NbPt2Se6 (space group C2/m) by r²SCAN+rVV10 (remark: doubtful: it includes the strain energy of another functional's geometry) -> ΔE_f -0.50 eV atom⁻¹
LiGePO₅ (space group Pnma) by r²SCAN+D3(BJ)-ATM (remark: doubtful: it includes the strain energy of another functional's geometry) -> ΔE_f -2.25 eV atom⁻¹